Computed values

| formula | case | functional | remark | ¹⁷O QCC (C_Q) [MHz] |
|---|---|---|---|---|
| low-density non-crystalline InGaZnO₄ (mass density 5.53 g/cm³) | O atom (bonded to 1 In, 1 Ga and 1 Zn; 3.92 Å from the defect) at interstitial H (charge -1; as H on metal; nearest metals Ga at 1.6 Å, Zn at 2.0 Å, Ga at 2.6 Å, Zn at 3.1 Å and In at 3.2 Å) | HSE06 on r2SCAN geometries | such values missed their lab check; a learned potential made the glass; usually not the lowest form at this charge | 5.07 |